## AlN (000-1) surface, 2×2, Al adatoms, otherwise adsorbate-free, reaction SiH4(g) → SiH3* + H* (dissociative adsorption; SiH3 goes to the Al adatom and H to the N rest atom) at an adatom and the nearest rest atom (bare Al and bare N), A = 1.00 nm² per surface cell
r²SCAN+rVV10 results
Si-Al distance at the transition state (a bond that the reaction forms): 2.81 Å
H-N distance at the transition state (a bond that the reaction forms): 1.59 Å
Si-H distance at the transition state (a bond that the reaction breaks): 1.68 Å
lower bound on the transition state's imaginary frequency: 756 cm-1